Simulation summary

[GGA-PBE] MoSe2, nanosheet: ionization energy = 5.32 eV
[PBE+D3(BJ)] trigonal Al4TeSeS2 in P3m1: density = 3.236 g/cm³, mean distance to the nearest neighbour = 2.438 Å, lattice constant a = 3.725 Å, lattice constant c = 16.17 Å, mean distance from the Al site to its 4 nearest neighbours = 2.472 Å
[MACE-MPA-0 (machine-learned potential)] MgCdAlGa3O8 in R3m: elastic constant C44 = 58.04 GPa, Poisson's ratio (Hill average) = 0.319, longitudinal speed of sound in a polycrystal = 6.784 km/s, transverse speed of sound in a polycrystal = 3.500 km/s, elastic Debye temperature = 523.3 K
[GFN1-xTB (tight binding)] trigonal Ge3Si in P3m1: lowest optical phonon at the zone centre (negative if imaginary) = 44.75 cm⁻¹
[GGA-PBE] rhombohedral SrSnS3 in R3m, external pressure of 6 GPa: calculated band gap = 0.46 eV
[GGA-PBEsol] D022 TiAl3 in I4/mmm (remark: without LO-TO splitting): highest zone-center phonon frequency = 350 cm-1
[PET-OMat-S (machine-learned potential)] orthorhombic MgCoF4 in Cmmm: volume = 11.7 Å³/atom
[GGA-PBE] hexagonal NbWTe4 in P-6m2, +2% uniaxial deformation along [1-100]: density of states within about 0.2 eV of the Fermi level = 0.552 states/eV per atom